First-principles data

| compound | symmetry | functional | conduction-band effective mass [mₑ] |
|---|---|---|---|
| HgBaRbAs | F-43m, #216 | r2SCAN | 0.20 |